Relaxed structures from a DFT study of these cases:
- Al on Si's site with added H near the interface of SiO2 on Si(001)
- Al on Si's site near the interface of SiO2 on Si(001)

They can include metastable forms and reference structures, such as a clean host or a free molecule. Learned potentials proposed many of the starting structures, and made any amorphous part.

A periodic cell (AlH7O86Si165, charge -2), relaxed in r2SCAN:
259
Lattice="12.1738 0 0 0 12.1738 0 -0.3008 0.1299 29.8115" pbc="T T T"
O 5.977 6.068 0.074
Si 9.36 11.248 0.112
O 3.808 1.392 0.175
Si 2.458 8.946 0.403
Si 2.261 0.924 0.538
O 10.419 10.084 0.464
Si 4.492 5.556 0.638
Si 11.734 7.676 0.621
Si 7.115 10.571 0.625
Si 5.282 1.921 0.686
Si 11.909 3.903 0.721
Si 7.459 6.614 0.67
Si 9.558 3.285 0.875
O 9.892 0.313 0.987
Si 2.321 10.982 1.67
Si 3.522 7.342 1.818
Si 6.111 0.085 1.917
Si 1.123 2.436 1.942
Si 7.201 8.59 1.919
Si 10.914 9.427 1.915
Si 8.418 4.964 2.027
Si 12.11 5.865 1.965
Si 4.824 3.737 2.059
Si 9.664 1.401 2.201
Si 4.17 11.562 3.136
Si 1.763 6.643 3.246
Si 5.327 8.011 3.232
Si 0.515 10.417 3.152
Si 2.923 3.14 3.304
Si 9.04 9.091 3.315
Si 7.811 0.692 3.418
Si 11.582 1.788 3.436
Si 6.646 4.289 3.4
Si 10.257 5.553 3.373
Si 1.128 8.55 4.534
Si 3.549 1.223 4.556
Si 5.996 6.184 4.637
Si 4.753 9.807 4.623
Si 10.888 3.68 4.683
Si 2.37 4.919 4.713
Si 9.656 7.343 4.746
Si 8.44 10.96 4.653
Si -0.045 12.113 4.71
Si 7.212 2.486 4.777
Si 1.783 0.613 6.011
Si 5.339 1.841 6.013
Si 0.531 4.306 6.044
Si 4.205 5.532 6.034
Si 11.526 7.972 6.01
Si 2.934 9.155 5.971
Si 6.594 10.373 6.003
Si 10.262 11.553 6.031
Si 9.073 3.073 6.067
Si 7.806 6.734 6.053
Si 5.997 0.033 7.364
Si 9.668 1.222 7.38
Si 1.151 2.457 7.365
Si 4.782 3.681 7.372
Si 8.439 4.902 7.4
Si -0.067 6.138 7.381
Si 3.572 7.355 7.37
Si 7.204 8.564 7.391
Si 10.883 9.757 7.41
Si 2.365 10.97 7.368
Si 7.827 0.644 8.731
Si 11.492 1.845 8.725
Si 2.961 3.086 8.74
Si 6.612 4.272 8.745
Si 10.277 5.517 8.738
Si 1.756 6.724 8.741
Si 4.182 11.591 8.727
Si 5.396 7.937 8.756
Si 9.038 9.149 8.754
Si 0.539 10.394 8.75
Si -0.065 0.054 10.115
Si 3.566 1.251 10.094
Si 7.238 2.465 10.122
Si 10.894 3.674 10.083
Si 2.369 4.905 10.124
Si 6.001 6.087 10.126
Si 9.632 7.309 10.112
Si 1.13 8.546 10.088
Si 4.802 9.785 10.092
Si 8.444 10.999 10.093
Si 11.47 7.918 11.428
Si 2.973 9.158 11.413
Si 10.265 11.631 11.447
Si 1.753 0.668 11.489
Si 5.39 1.855 11.45
Si 9.071 3.109 11.47
Si 0.544 4.251 11.455
Si 4.185 5.507 11.517
Si 7.825 6.677 11.508
Si 6.623 10.397 11.456
Si 10.829 9.759 12.747
Si 9.692 1.3 12.825
Si -0.091 6.077 12.755
Si 3.625 7.41 12.816
Si 7.229 8.558 12.787
Si 2.355 10.961 12.762
Si 6.004 12.224 12.817
Si 1.185 2.482 12.913
Si 4.797 3.643 12.854
Si 8.446 4.87 12.934
Al 1.857 6.455 14.127
Si 9.015 9.211 14.134
Si 0.484 10.356 14.058
Si 4.165 11.523 14.133
Si 7.83 0.757 14.157
Si 11.5 1.887 14.248
Si 10.359 5.519 14.205
Si 5.432 7.982 14.169
Si 3.068 2.967 14.317
Si 6.575 4.219 14.279
H 0.878 7.335 15.334
Si 8.363 11.08 15.43
Si 6 6.156 15.495
Si 9.745 7.428 15.472
Si -0.106 12.127 15.466
Si 3.615 1.064 15.624
Si 4.795 9.765 15.561
Si 10.953 3.721 15.65
Si 2.591 4.778 15.731
Si 7.166 2.395 15.755
Si 0.927 8.804 15.753
Si 7.962 6.582 16.658
Si 1.803 0.1 16.821
Si 6.446 10.925 16.789
Si 10.221 11.486 16.763
Si 8.915 3.554 16.888
Si 2.877 9.378 16.873
Si 5.555 1.042 17.004
Si 0.702 4.322 16.975
Si 11.128 8.578 17.027
Si 4.396 5.527 17.08
O 8.326 5.066 17.168
O 2.39 10.849 17.412
O 10.532 10.026 17.471
O 0.392 5.809 17.602
H 9.975 0.291 17.856
H 5.009 4.404 17.857
O 7.843 7.599 17.939
O 1.263 0.803 18.197
O 3.091 8.408 18.192
O 6.907 10.153 18.189
O 0.975 3.398 18.314
O 9.254 3.095 18.437
O 11.309 7.865 18.488
Si 4.172 7.283 18.67
Si 7.041 8.671 18.826
Si 11.715 6.353 18.855
O 10.387 5.465 19.029
O 5.547 8.084 19.02
Si 1.575 2.11 19.074
Si 4.607 1.365 19.191
O 3.19 2.206 19.259
Si 9.683 4.136 19.604
O 4.339 12.041 19.816
O 5.614 2.155 20.202
O 0.446 6.324 20.18
O 3.719 6.712 20.155
O 7.852 8.806 20.22
O 0.798 1.942 20.493
O 10.765 3.403 20.525
O 8.408 4.618 20.451
H 2.146 11.002 20.58
O 6.074 5.712 20.811
Si 3.473 11.395 21.044
O 7.997 1.469 21.074
H 2.425 7.938 21.107
O 8.718 11.145 21.135
O 10.591 0.862 21.158
Si 11.544 2.184 21.205
Si 4.71 6.353 21.402
Si 6.548 2.032 21.51
Si 7.277 4.916 21.534
Si 8.133 9.693 21.537
Si 9.105 0.442 21.652
Si 0.555 6.923 21.668
O 4.224 10.103 21.674
O 1.747 8.006 21.79
O 6.734 3.512 22.142
O 11.339 7.641 22.059
O 3.342 0.344 22.211
O 5.074 7.698 22.212
O 4.006 5.241 22.339
O 6.736 9.816 22.332
O 9.213 9.033 22.523
O 5.862 1.068 22.632
O 0.775 5.65 22.645
Si 5.243 9.26 22.588
O 11.78 2.637 22.744
O 7.785 5.841 22.766
Si 4.337 1.128 23.206
O 3.901 2.679 23.173
O 9.973 4.566 23.208
Si 10.408 8.231 23.224
O 9.012 0.539 23.269
Si 3.877 4.225 23.59
Si 10.999 3.503 23.864
Si 8.96 5.648 23.863
O 9.753 7.032 24.106
Si 1.074 5.294 24.184
O 11.302 9.147 24.223
O 4.976 9.433 24.186
O 2.454 4.486 24.297
O 11.292 0.233 24.453
Si 9.84 0.929 24.592
O 4.249 0.444 24.678
O 5.044 4.503 24.685
O 10.089 2.517 24.761
O -0.095 4.317 24.752
O 1.138 6.663 25.022
O 1.695 11.988 24.952
O 4.805 7.048 25.113
O 8.384 5.109 25.262
Si 5.433 8.503 25.438
O 7.061 8.49 25.579
Si 0.219 12.16 25.598
Si 11.18 9.378 25.833
Si 3.085 12.269 25.753
O 9.061 0.429 25.889
Si 4.943 5.621 25.855
O 9.585 9.424 26.077
O -0.246 10.753 26.295
O 0.316 1.324 26.546
Si 1.119 7.373 26.475
O 2.264 8.517 26.486
O 11.865 8.135 26.63
Si 8.069 9.255 26.605
O 2.908 1.389 26.717
Si 7.744 5.07 26.742
O 6.279 5.754 26.74
O 3.312 10.995 26.713
O 3.667 5.263 26.754
O 7.448 10.742 26.794
O 4.819 8.965 26.866
O 7.435 3.546 27.16
Si 8.267 12.084 27.179
Si 3.324 9.47 27.252
Si 1.558 1.926 27.453
O 1.756 3.547 27.593
O 1.377 6.202 27.579
O 7.256 1.031 27.729
Si 2.476 5.006 27.81
O 8.731 5.864 27.75
O 8.164 8.453 27.997
O 9.314 11.716 28.348
Si 7.269 2.51 28.388
Si 8.736 7.143 28.791
O 3.019 9.374 28.832
O 1.265 1.204 28.869
H -0.164 4.264 29.12
O 5.873 2.604 29.212
H 6.045 10.497 29.179
O 8.548 2.795 29.319
O 3.162 5.157 29.263
O 10.271 7.426 29.294
O 0.668 8.453 29.776

A periodic cell (AlH7O86Si165, charge -2), relaxed in r2SCAN:
259
Lattice="12.1738 0 0 0 12.1738 0 -0.3008 0.1299 29.8115" pbc="T T T"
O 5.976 6.071 0.074
Si 9.36 11.25 0.112
O 3.806 1.396 0.175
Si 2.457 8.949 0.401
Si 2.26 0.926 0.537
O 10.417 10.085 0.461
Si 4.491 5.559 0.635
Si 11.733 7.677 0.617
Si 7.115 10.575 0.625
Si 5.28 1.926 0.685
Si 11.907 3.905 0.718
Si 7.458 6.618 0.668
Si 9.557 3.287 0.873
O 9.895 0.313 0.989
Si 2.322 10.985 1.669
Si 3.521 7.345 1.816
Si 6.111 0.09 1.915
Si 1.123 2.439 1.94
Si 7.2 8.593 1.917
Si 10.913 9.428 1.911
Si 8.419 4.968 2.024
Si 12.11 5.867 1.963
Si 4.825 3.741 2.058
Si 9.664 1.404 2.2
Si 0.513 10.419 3.148
Si 4.17 11.566 3.134
Si 1.763 6.645 3.244
Si 5.327 8.013 3.23
Si 2.923 3.143 3.303
Si 9.041 9.095 3.313
Si 7.81 0.697 3.417
Si 11.582 1.793 3.435
Si 6.647 4.294 3.397
Si 10.257 5.556 3.371
Si 1.127 8.553 4.53
Si 3.55 1.226 4.554
Si 5.997 6.187 4.636
Si 4.754 9.809 4.621
Si 10.888 3.685 4.683
Si 2.371 4.923 4.711
Si 9.656 7.347 4.743
Si 8.441 10.965 4.652
Si -0.045 12.116 4.705
Si 7.214 2.493 4.775
Si 1.782 0.615 6.006
Si 5.343 1.847 6.008
Si 0.532 4.309 6.042
Si 4.207 5.534 6.031
Si 11.527 7.976 6.007
Si 2.934 9.159 5.966
Si 6.595 10.375 6.001
Si 10.263 11.558 6.029
Si 9.073 3.079 6.068
Si 7.808 6.737 6.051
Si 6.005 0.041 7.353
Si 9.672 1.228 7.379
Si 1.151 2.456 7.36
Si 4.784 3.685 7.369
Si 8.441 4.908 7.402
Si -0.066 6.142 7.379
Si 3.575 7.36 7.362
Si 7.208 8.567 7.388
Si 10.884 9.761 7.407
Si 2.365 10.974 7.362
Si 7.831 0.649 8.729
Si 11.496 1.85 8.727
Si 2.963 3.08 8.733
Si 6.611 4.277 8.744
Si 10.282 5.522 8.743
Si 1.759 6.731 8.734
Si 5.396 7.941 8.75
Si 0.539 10.399 8.747
Si 4.186 11.605 8.71
Si 9.041 9.153 8.756
Si -0.062 0.057 10.115
Si 3.567 1.252 10.096
Si 7.24 2.467 10.119
Si 10.897 3.679 10.088
Si 2.354 4.899 10.105
Si 6.001 6.099 10.13
Si 9.64 7.315 10.115
Si 1.125 8.55 10.082
Si 4.82 9.804 10.07
Si 8.453 11.007 10.096
Si 5.397 1.849 11.448
Si 11.473 7.932 11.44
Si 2.976 9.205 11.373
Si 1.756 0.663 11.492
Si 9.07 3.106 11.469
Si 0.549 4.252 11.459
Si 4.179 5.455 11.496
Si 7.829 6.678 11.509
Si 6.63 10.406 11.454
Si 10.276 11.63 11.456
Si -0.087 6.081 12.75
Si 3.805 7.452 12.665
Si 9.697 1.302 12.827
Si 7.261 8.571 12.78
Si 10.868 9.775 12.771
Si 2.348 10.963 12.783
Si 6.014 12.227 12.823
Si 1.185 2.479 12.91
Si 4.803 3.626 12.865
Si 8.442 4.864 12.929
H 2.691 7.393 13.711
Si 9.039 9.217 14.136
Si 0.512 10.333 14.117
Si 4.17 11.53 14.133
Si 7.84 0.756 14.164
Si 11.503 1.893 14.249
Si 10.353 5.52 14.197
Si 5.485 8.006 14.184
Si 3.061 2.97 14.313
Si 6.577 4.218 14.28
Al 1.441 6.549 14.545
Si 8.375 11.077 15.44
Si 5.996 6.153 15.497
Si 9.747 7.425 15.468
Si -0.097 12.139 15.459
Si 3.609 1.071 15.625
Si 10.954 3.723 15.648
Si 4.772 9.768 15.569
Si 2.581 4.767 15.735
Si 0.98 8.632 15.682
Si 7.17 2.395 15.758
Si 7.963 6.588 16.654
Si 1.799 0.103 16.829
Si 6.446 10.923 16.782
Si 10.251 11.467 16.761
Si 8.918 3.559 16.888
Si 2.821 9.381 16.864
Si 5.555 1.043 17.002
Si 0.705 4.286 16.994
Si 11.202 8.547 16.978
Si 4.378 5.545 17.077
O 8.327 5.071 17.166
O 10.605 10 17.421
O 2.41 10.868 17.419
O 0.402 5.772 17.619
H 4.996 4.418 17.846
H 9.999 0.245 17.878
O 7.836 7.604 17.933
O 1.256 0.792 18.211
O 3.078 8.427 18.198
O 6.901 10.157 18.186
O 0.963 3.377 18.342
O 9.259 3.099 18.436
O 11.333 7.851 18.458
Si 4.157 7.303 18.667
Si 7.034 8.674 18.822
Si 11.722 6.347 18.856
O 10.389 5.468 19.043
O 5.54 8.089 19.018
Si 1.573 2.091 19.095
Si 4.611 1.359 19.194
O 3.189 2.192 19.269
Si 9.688 4.135 19.608
O 4.354 12.035 19.821
O 5.616 2.156 20.2
O 0.45 6.329 20.185
O 3.715 6.716 20.15
O 7.846 8.808 20.218
O 0.801 1.924 20.517
O 10.768 3.394 20.526
O 8.408 4.611 20.453
H 2.149 11.005 20.569
O 6.071 5.71 20.806
Si 3.475 11.391 21.041
O 7.996 1.472 21.077
H 2.42 7.949 21.111
O 8.71 11.146 21.137
O 10.588 0.857 21.168
Si 11.543 2.177 21.215
Si 4.707 6.352 21.395
Si 6.547 2.034 21.512
Si 7.274 4.916 21.532
Si 8.126 9.693 21.536
Si 9.099 0.441 21.657
Si 0.554 6.928 21.671
O 4.216 10.095 21.672
O 1.75 8.005 21.802
O 6.73 3.514 22.144
O 11.338 7.65 22.058
O 3.342 0.338 22.21
O 5.074 7.693 22.211
O 4.002 5.239 22.331
O 6.729 9.815 22.332
O 9.206 9.033 22.522
O 5.86 1.07 22.633
O 0.764 5.654 22.65
Si 5.238 9.255 22.586
O 11.775 2.635 22.752
O 7.783 5.844 22.762
Si 4.334 1.128 23.203
O 3.895 2.678 23.169
O 9.969 4.566 23.209
Si 10.404 8.234 23.222
O 9.005 0.539 23.273
Si 3.872 4.224 23.584
Si 10.993 3.505 23.87
Si 8.956 5.651 23.86
O 9.751 7.033 24.103
Si 1.069 5.295 24.186
O 11.296 9.151 24.223
O 4.971 9.431 24.184
O 2.448 4.486 24.292
O 11.285 0.235 24.456
Si 9.834 0.931 24.595
O 4.245 0.446 24.678
O 5.038 4.503 24.68
O 10.082 2.519 24.766
O -0.1 4.319 24.757
O 1.137 6.663 25.026
O 1.69 11.991 24.952
O 4.801 7.048 25.114
O 8.379 5.114 25.26
Si 5.429 8.502 25.437
O 7.056 8.49 25.58
Si 0.214 12.161 25.599
Si 11.175 9.38 25.832
Si 3.081 12.271 25.752
O 9.054 0.432 25.892
Si 4.938 5.619 25.852
O 9.581 9.426 26.079
O -0.25 10.755 26.297
O 0.311 1.325 26.548
Si 1.115 7.375 26.476
O 2.259 8.52 26.488
O 11.86 8.136 26.63
Si 8.065 9.257 26.605
O 2.904 1.392 26.717
Si 7.739 5.07 26.739
O 6.273 5.749 26.74
O 3.308 10.998 26.713
O 3.661 5.262 26.752
O 7.443 10.742 26.796
O 4.815 8.967 26.866
O 7.436 3.545 27.158
Si 8.262 12.086 27.18
Si 3.321 9.473 27.251
Si 1.554 1.927 27.452
O 1.751 3.549 27.596
O 1.374 6.205 27.583
O 7.25 1.031 27.733
O 8.726 5.865 27.749
Si 2.472 5.007 27.81
O 8.161 8.455 27.997
O 9.31 11.72 28.349
Si 7.266 2.512 28.387
Si 8.734 7.145 28.789
O 3.018 9.379 28.832
O 1.263 1.205 28.869
H -0.166 4.268 29.118
O 5.87 2.61 29.211
H 6.044 10.5 29.179
O 8.546 2.795 29.319
O 3.162 5.158 29.262
O 10.269 7.426 29.292
O 0.667 8.455 29.775

A periodic cell (AlH7O86Si165), relaxed in r2SCAN:
259
Lattice="12.1738 0 0 0 12.1738 0 -0.3008 0.1299 29.8115" pbc="T T T"
O 0.975 8.326 -0.002
O 5.979 6.068 0.099
Si 9.363 11.248 0.113
O 3.815 1.389 0.207
Si 2.468 8.951 0.406
Si 2.265 0.924 0.538
O 10.423 10.089 0.478
Si 4.491 5.552 0.64
Si 11.736 7.677 0.633
Si 7.118 10.564 0.63
Si 5.293 1.921 0.698
Si 11.914 3.909 0.73
Si 7.466 6.617 0.671
Si 9.566 3.284 0.891
O 9.88 0.307 1.007
Si 2.326 10.982 1.681
Si 3.524 7.34 1.825
Si 6.117 0.079 1.923
Si 1.121 2.433 1.948
Si 7.207 8.586 1.932
Si 10.914 9.43 1.923
Si 8.419 4.965 2.033
Si 12.108 5.867 1.983
Si 4.825 3.735 2.071
Si 9.665 1.395 2.217
Si 4.176 11.56 3.147
Si 5.33 8.008 3.243
Si 0.519 10.415 3.165
Si 2.922 3.139 3.317
Si 1.77 6.639 3.261
Si 9.044 9.089 3.329
Si 7.808 0.688 3.433
Si 11.586 1.78 3.446
Si 6.648 4.284 3.409
Si 10.253 5.553 3.386
Si 1.127 8.547 4.545
Si 3.547 1.219 4.564
Si 5.995 6.176 4.645
Si 4.751 9.803 4.629
Si 10.881 3.675 4.692
Si 2.368 4.915 4.726
Si 8.443 10.958 4.667
Si -0.046 12.108 4.723
Si 7.208 2.481 4.787
Si 9.655 7.341 4.761
Si 1.781 0.607 6.021
Si 5.334 1.837 6.021
Si 0.522 4.303 6.049
Si 4.204 5.526 6.045
Si 11.524 7.968 6.022
Si 2.931 9.153 5.977
Si 6.593 10.37 6.009
Si 10.262 11.549 6.045
Si 9.069 3.068 6.076
Si 7.802 6.734 6.06
Si 9.668 1.22 7.394
Si 1.143 2.452 7.372
Si 4.775 3.673 7.39
Si 8.433 4.897 7.41
Si -0.073 6.132 7.395
Si 3.566 7.35 7.384
Si 7.199 8.56 7.405
Si 10.88 9.752 7.421
Si 2.357 10.963 7.385
Si 5.987 12.198 7.378
Si 7.824 0.636 8.738
Si 11.49 1.845 8.739
Si 4.174 11.576 8.745
Si 2.952 3.079 8.751
Si 6.607 4.267 8.757
Si 10.268 5.517 8.751
Si 1.751 6.72 8.755
Si 5.389 7.936 8.771
Si 9.034 9.144 8.766
Si 0.532 10.384 8.766
Si -0.074 0.048 10.122
Si 3.555 1.24 10.099
Si 7.232 2.455 10.121
Si 10.892 3.677 10.099
Si 2.365 4.897 10.129
Si 5.99 6.083 10.131
Si 9.624 7.307 10.128
Si 1.123 8.54 10.105
Si 4.783 9.772 10.112
Si 8.435 10.995 10.104
Si 11.462 7.909 11.45
Si 2.963 9.125 11.443
Si 1.743 0.648 11.5
Si 5.385 1.841 11.45
Si 9.061 3.104 11.476
Si 0.543 4.269 11.472
Si 4.175 5.506 11.521
Si 7.812 6.677 11.516
Si 6.61 10.39 11.463
Si 10.26 11.623 11.463
Si 9.679 1.298 12.832
Si 4.794 3.638 12.846
Si -0.071 6.088 12.794
Si 7.197 8.551 12.802
Si 10.836 9.756 12.765
Si 2.332 10.937 12.781
Si 5.989 12.215 12.828
Si 1.178 2.481 12.901
Si 8.425 4.858 12.938
Si 3.565 7.356 12.857
Si 8.996 9.211 14.119
Si 0.484 10.321 14.105
Si 4.146 11.517 14.139
Si 7.819 0.752 14.157
Si 11.498 1.89 14.234
Si 10.341 5.523 14.187
Si 5.387 7.979 14.174
Si 3.06 2.97 14.291
Si 6.557 4.221 14.284
Al 1.73 6.674 14.307
Si 8.355 11.074 15.434
Si -0.107 12.134 15.447
Si 5.972 6.159 15.504
Si 9.709 7.421 15.451
Si 3.603 1.073 15.614
Si 10.92 3.716 15.646
Si 4.758 9.76 15.58
Si 7.141 2.394 15.748
Si 2.593 4.801 15.676
Si 1.005 8.609 15.657
Si 7.937 6.586 16.666
Si 10.237 11.475 16.75
Si 1.785 0.126 16.82
Si 6.434 10.92 16.787
Si 8.882 3.546 16.896
Si 0.744 4.2 16.911
Si 11.182 8.552 16.922
Si 2.803 9.404 16.882
Si 5.536 1.046 17.005
H 0.811 6.54 16.973
Si 4.364 5.534 17.093
O 8.315 5.066 17.159
O 10.61 10 17.385
O 2.38 10.893 17.43
O 0.494 5.835 17.596
H 9.987 0.244 17.873
H 4.961 4.396 17.858
O 7.834 7.601 17.945
O 1.226 0.876 18.16
O 3.042 8.414 18.195
O 6.911 10.161 18.183
O 9.211 3.074 18.441
O 0.971 3.458 18.351
O 11.326 7.838 18.409
Si 4.146 7.311 18.675
Si 7.03 8.681 18.83
O 10.475 5.362 18.908
Si 11.694 6.375 18.899
O 5.525 8.111 18.988
Si 1.574 2.135 19.091
Si 4.604 1.366 19.202
O 3.189 2.218 19.248
Si 9.686 4.11 19.593
O 4.327 12.044 19.812
O 5.622 2.156 20.193
O 0.436 6.332 20.19
O 3.72 6.727 20.16
O 7.834 8.811 20.225
O 8.457 4.715 20.421
O 0.801 1.957 20.501
O 10.757 3.388 20.523
H 2.14 11.018 20.6
O 6.09 5.739 20.792
O 8.011 1.466 21.058
H 2.448 7.941 21.13
O 8.726 11.141 21.139
Si 3.472 11.403 21.058
O 10.602 0.854 21.163
Si 11.543 2.178 21.221
Si 4.726 6.365 21.403
Si 6.568 2.041 21.5
Si 7.303 4.952 21.512
Si 8.126 9.697 21.547
Si 9.111 0.439 21.657
Si 0.561 6.945 21.692
O 4.221 10.109 21.679
O 1.735 8.043 21.771
O 6.781 3.532 22.092
O 11.333 7.645 22.058
O 3.362 0.362 22.213
O 5.082 7.71 22.211
O 4.027 5.248 22.334
O 6.733 9.833 22.34
O 9.205 9.022 22.523
O 5.881 1.095 22.634
O 0.797 5.665 22.646
Si 5.243 9.272 22.599
O 11.78 2.646 22.749
O 7.798 5.86 22.76
Si 4.355 1.146 23.212
O 3.916 2.695 23.171
O 9.975 4.571 23.21
Si 10.403 8.235 23.233
O 9.016 0.553 23.271
Si 3.892 4.238 23.593
Si 11.001 3.511 23.874
Si 8.962 5.654 23.867
O 9.761 7.033 24.116
Si 1.086 5.303 24.19
O 11.303 9.151 24.224
O 4.977 9.438 24.196
O 2.467 4.501 24.297
O 11.294 0.24 24.458
Si 9.843 0.937 24.598
O 4.26 0.46 24.683
O -0.086 4.328 24.75
O 5.057 4.514 24.689
O 10.094 2.525 24.771
O 1.145 6.673 25.026
O 1.703 12.002 24.954
O 4.807 7.055 25.129
O 8.379 5.114 25.263
Si 5.436 8.509 25.451
O 7.063 8.494 25.593
Si 0.225 12.165 25.599
Si 11.184 9.384 25.835
Si 3.093 12.281 25.755
O 9.06 0.438 25.894
Si 4.95 5.626 25.866
O 9.589 9.431 26.084
O -0.238 10.758 26.296
Si 1.122 7.381 26.479
O 2.265 8.527 26.498
O 0.318 1.326 26.555
O 11.867 8.14 26.636
Si 8.074 9.263 26.612
O 2.914 1.399 26.725
Si 7.748 5.075 26.746
O 3.315 11.008 26.72
O 3.675 5.258 26.766
O 6.283 5.755 26.757
O 7.451 10.747 26.81
O 4.823 8.976 26.879
O 7.451 3.552 27.18
Si 8.272 12.091 27.184
Si 3.327 9.483 27.255
Si 1.561 1.931 27.453
O 1.752 3.552 27.608
O 1.384 6.21 27.587
O 7.265 1.034 27.752
Si 2.477 5.009 27.813
O 8.739 5.87 27.755
O 8.176 8.465 28.011
Si 7.282 2.514 28.401
O 9.32 11.722 28.357
Si 8.743 7.149 28.789
O 3.021 9.388 28.842
O 1.273 1.21 28.877
H -0.16 4.278 29.132
O 5.89 2.611 29.239
H 6.034 10.478 29.195
O 8.562 2.795 29.341
O 3.16 5.156 29.275
O 10.273 7.422 29.318
